Calculated properties

ZnB2GeN4 in I-42m, #121
functional: HSE06
theoretical bandgap: 4.30 eV

BeHg3S2Se2 in Cmm2, #35
functional: PBEsol+D3
remark: doubtful: the gap is so narrow that the bands may be crossed or inverted
theoretical bandgap: 0.07 eV

Ga3InP4 in P3m1, #156, -3% biaxial (10-10) strain at constant perpendicular cell length
functional: HSEsol
theoretical bandgap: 1.48 eV

SnMg4SiO8 in P3m1, #156, ε_[1-100] = -1%, uniaxial
functional: HSE03
theoretical bandgap: 4.52 eV

HfMnPt2 in P4/mmm
functional: LDA (VWN)
theoretical bandgap: 0.00 eV

AgPdRhZr in Pmmm, #47, using the ZrRhPdCu cell parameters
functional: WC
theoretical bandgap: 0.00 eV

Mg2CaS3 in C2/c, #15
functional: HSE06
theoretical bandgap: 4.17 eV

Ag2SrGeS2Se2 in P1, #1
functional: evGW@r2SCAN
theoretical bandgap: 1.29 eV

bromotrifluoromethane in Cmc21, #36, using the CClF3 cell parameters
functional: rev-vdW-DF2
theoretical bandgap: 4.79 eV

MnCa2I6 in P-31m, #162, pressurized to 1 GPa
functional: CAM-B3LYP
theoretical bandgap: 6.66 eV

germanium tetrabromide in I-42m, #121, pressurized to 1.5 GPa
functional: RS-DDH
theoretical bandgap: 5.27 eV

Cr4Ba2As4N in Pmmm, #47, magnetic moments reversed on every other (100) plane
functional: HSE06
theoretical bandgap: 0.00 eV

Al2Ni3Y in Cmmm, #65
functional: r²SCAN
theoretical bandgap: 0.00 eV

Ni2Co3 in P4/mmm, #123, +1.5% (110) biaxial strain
functional: PBEsol+DMFT
theoretical bandgap: 0.00 eV

Nb2Se in P4/nmm, #129, +1% (001) biaxial strain
functional: r2SCAN+D3(BJ)
theoretical bandgap: 0.00 eV

LiNbO3-type zinc metastannate, uniaxial [1-100] strain of +3.6%, laterally clamped
functional: DSH
theoretical bandgap: 3.63 eV
observed: unstrained ZnSnO3 (R3c): band gap = 3.4 eV

ZnHg4SeTe4 in Cm, #8, using the Cd4ZnSeTe4 cell parameters
functional: HSE06
theoretical bandgap: 0.30 eV

IrNiCu2Ag3 in Cm
functional: HSE12
theoretical bandgap: 0.00 eV

C2Cl4N3P in Cmcm, #63, pressurized to 2 GPa
functional: LC-ωPBE
theoretical bandgap: 10.79 eV

Nb8Cu in I4/mmm
functional: vdW-DF2
theoretical bandgap: 0.00 eV

Mn3Se4 in P63/m, #176
functional: PBEsol
theoretical bandgap: 0.00 eV

Sr2TeSe2 in I4/mmm, #139, pressurized to 4 GPa
functional: HSE06
theoretical bandgap: 1.60 eV

Cs2KHS2O8 in C2/m
functional: PBEsol
theoretical bandgap: 5.51 eV

H4CuO2Cl2 in Pmna, #53, pressurized to 7.5 GPa
functional: PBEsol0
theoretical bandgap: 3.82 eV

indium nitride in R3m, #160
functional: r2SCAN50
theoretical bandgap: 2.93 eV
observed: InN (phase not stated): band gap = 0.7 eV (298 K, low doping, approximate)

SiO2 in Ia-3d, +1.5% biaxial strain in the (111) plane
functional: LDA
theoretical bandgap: 5.49 eV
observed: unstrained SiO2 (amorphous): band gap = 9.3 eV (photoconductivity)

Ti3Sn2S3Se7 in P3m1, on the lattice of Hf3Sn2S3Se7
functional: HSE06
theoretical bandgap: 0.83 eV

HfWTi2Si4 in Pmm2
functional: HSE06
theoretical bandgap: 0.00 eV

PtFe2Mn3 in P3m1, #156
functional: revTPSS
remark: not the ground state
theoretical bandgap: 0.00 eV

sodium octafluorotantalate in C2/c, #15, pressurized to 2 GPa
functional: GW (G₀W₀@PBE)
theoretical bandgap: 9.25 eV

molybdenum iron boride in P4/mbm, #127, +0.8% (110) biaxial strain
functional: mBEEF
theoretical bandgap: 0.00 eV

cadmium diarsenide in I4122, #98, +1% (110) biaxial strain
functional: sX-LDA
theoretical bandgap: 0.57 eV
observed: unstrained CdAs2 (tetragonal, I4122): band gap = 1.0 eV